First-principles data

* Ca1 Se1 Te3 Zn3 [No. 160]: GW (G0W0 from HSE06) theoretical energy gap 2.72 eV
* beta-PbO2, +2.4% equibiaxial strain in (100): vdW-DF3-opt1 theoretical energy gap 0.16 eV; vs lab value: unstrained PbO2 (β, P42/mnm): optical gap 1.7 eV